Simulation summary

formula & space group & system & theory & remark & result \\
\hline
ZnCdBeSe$_{3}$ & Imm2 & -3.6% strain applied along the [010] axis & DFT-PBEsol & - & energy relative to the unstrained structure 7.376 meV/atom; σ$_{uniaxial}$ (tensile > 0) -2.943 GPa \\
FePt$_{2}$Co$_{2}$ & Imm2 & - & SCAN+rVV10 & - & net spin moment 1.47 μB per atom \\
Ga$_{2}$Rh$_{3}$Ca & P6/mmm & - & MS1 & - & DOS within ~0.2 eV of E$_{F}$ 0.504 states/eV per atom \\
Si2C3 & C2/m & - & TASK & - & electron band mass 0.54 m_0 \\
CdGeO3 & R-3c & at 5 GPa & DFT-PBEsol & - & total (electronic + ionic) dielectric constant 33.6 \\
BaGdO6I & P312 & - & DFT-PBEsol & doubtful & directional harmonic mean hole mass ⟨1/m$_{h}$*⟩⁻¹ 4.258 m_0 \\
C5H7N11O6 & P-1 & at 2 GPa & rVV10 & - & theoretical minimum direct energy gap 1.556 eV \\
ZrCuPO$_{5}$ & C2/c & - & MACE-MPA-0 (machine-learned potential) & - & lowest ω$_{opt}$(Γ) (< 0 if imaginary) -127.9 1/cm \\
Pt$_{6}$HfY & Cmmm & P4/mmm atomic arrangement & DFT-PBEsol & - & volume per atom 16.2 Å^3/atom \\
TaNb6 & I4/mmm & +1.6% biaxial strain in the (001) plane & DFT-HSE06 & - & volume per atom 18.1 Å^3/atom \\
AlInS$_{2}$Se & Cmc2$_{1}$ & - & HSE06+D3 & - & theoretical energy band gap 2.67 eV \\
ReRb$_{2}$CsO$_{4}$ & I$\bar{4}$2m & - & DFT (LDA) & - & theoretical energy band gap 1.41 eV \\
PtGe & P6$_{3}$/mmc & at the lattice parameters of ZrGe & DFT-r2SCAN & - & average nearest-neighbor distance 2.783 angstrom; Pt-site bond length averaged over the 6 nearest neighbours 2.783 angstrom \\
LaInOSe2 & Aem2 & - & DFT-PBEsol & - & heat of formation -1.84 eV atom⁻¹ \\
Hg$_{4}$P$_{6}$N$_{12}$S & I$\bar{4}$3m & - & GW (G0W0@r2SCAN) & - & theoretical minimum direct energy gap 3.451 eV \\
Ni$_{4}$Sc$_{8}$AgLi$_{3}$ & I4/mmm & - & PET-OMat-S (machine-learned potential) & - & volume per atom 18.5 Å^3/atom \\